Computed values

Formula  Space group  System  lab value  Theory  Remark  Highest-frequency Γ mode without LO–TO splitting [cm-1]
Li2TiO3  Cmmm  on the lattice of Li2ZrO3  -  WC  without LO-TO splitting  591
K₂BaTa₂O₇  I4/mmm  under an applied pressure of 16 GPa  -  PBEsol  without LO-TO splitting  871
CaBiS₂Br  C2/m  +3% (010) biaxial strain  -  PBEsol  without LO-TO splitting  290
LiZrPdAl  F-43m  -  -  PET-OMAD-S (machine-learned potential)  without LO-TO splitting  405
FeNi₃  I4/mmm  keeping the FePd₃ lattice  -  PBEsol  without LO-TO splitting  132
LiAlS₂  R-3m  -  -  vdW-DF2  without LO-TO splitting  585
W₂GeC  P6₃/mmc  -  -  HSE06  without LO-TO splitting  648
VMo₂S₅Se  P3m1  keeping the WMo₂S₅Se lattice  -  rVV10  without LO-TO splitting  437
Ba₂Te₂SeS  P1  +2.4% (001) biaxial strain  -  PET-OMat-S (machine-learned potential)  without LO-TO splitting  299
BaCdB₂O₅  C2  -  -  PBEsol  without LO-TO splitting  1307
Cd₃Pt₄Al  I4/mmm  -  -  PBEsol  without LO-TO splitting  253
zinc-blende CdSe  F-43m  -1.5% uniaxial strain along [110]  unstrained CdSe (zincblende, F-43m): zone-centre TO phonon 169 cm⁻¹ (300 K)  N12  without LO-TO splitting  164